Calculated properties

formula & space group & functional & result \\
\hline
Zn3Ag5 & Amm2 & PET-OMAD-S (machine-learned potential) & VRH shear modulus G 28.90 GPa; E_VRH 79.68 GPa; maximum zone-centre vibrational frequency of the computational cell 197.9 cm-1; Voigt-Reuss-Hill Poisson ratio ν_VRH 0.379; v_L (polycrystal) 3.884 km s⁻¹; speed of sound (shear waves, polycrystal) 1.716 km s⁻¹ \\
NiPtAs4 & P2_1/c & PET-OMat-S (machine-learned potential) & VRH shear modulus G 61.08 GPa; E_VRH 157.7 GPa; maximum zone-centre vibrational frequency of the computational cell 272.6 cm-1; enthalpy of mixing ΔH_mix from the Pa-3 end members PtAs2 and NiAs2 18.79 meV atom⁻¹; Voigt-Reuss-Hill Poisson ratio ν_VRH 0.291; v_L (polycrystal) 4.849 km s⁻¹ \\